Computed values

BLYP gives Rb₂CaSn₂Se₄(010) (space group C2/m, monoclinic) (8.3 Å slab) a conduction band minimum below the vacuum level of 2.50 eV. r2SCAN predicts that Sc12Te11BrS12 (space group Imm2) has an a of 10.51 Å, a lattice constant b of 11.90 Å and a lattice parameter c of 14.78 Å. r2SCAN gives the Ge_As defect in Cs₂Al₂As₂O₉ (space group P1̄, triclinic) (1 in every 4 substituted) a total spin magnetic moment of the cell of 1 Bohr magnetons and a max. atomic spin moment ms of 0.767 Bohr magnetons. r2SCAN predicts that a (010) film of BeHg4Te5 (about 9 Å thick (on the ordered crystal's own axes), with Se for the outermost Te) has an E_vac − E_VBM of 5.42 eV.